Computed values

Q: What does PBE give for Fe2CoPd in P4/mmm (under uniaxial strain of -0.8% in the [100] direction)?
A: The unit-cell parameter c is 6.774 angstrom, the density is 9.089 g/cc, the mean nearest-neighbor separation is 2.515 angstrom, the shortest bond length from Fe to its first coordination sphere is 2.456 angstrom, the longest Fe bond length in the first coordination shell is 3.030 angstrom and the ⟨ε⊥⟩ is 0.257 %.

Task: estimate the PBE result for InAuSe in P4/mmm (remark: doubtful).
Answer: unit-cell parameter c 6.189 angstrom